Calculated properties

Crystal & Case & Functional & Remark & Shortest Sn-Se distance (Sn with 5 neighbors) [Å] & Longest Sn-Se distance (Sn with 5 neighbors) [Å] \\
\hline
1L-SnSe in the SnS-type phase & relaxed from a polar start & r²SCAN+rVV10 & not checked against measurements & 2.69 & 3.35 \\